{"formula": "BiNbO4", "sg": "P21", "xc": "r²SCAN+D3", "summed width of the hyperbolic frequency windows [cm^-1]": 667, "lowest optical phonon frequency [cm^-1]": 47}